Hartree-Fock predicts that PbCd2ZnSe4 (space group P1) (P1 order with 58% unlike pairs) (remark: doubtful: it includes the strain energy of another functional's geometry) has a relative energy taking the Cm atomic ordering with 46% unlike-species pairs as zero of 4.486 meV/atom.
PET-MAD-S 1.6+D3(BJ) (machine-learned potential) predicts that SrMg3PbN4 (space group No. 1) (P1 ordered phase, 46% dissimilar pairs) (remark: doubtful: a label or description may not fit the structure that was computed) has a relative energy taking the Cm atomic ordering with 46% unlike-species pairs as zero of 10.98 meV/atom.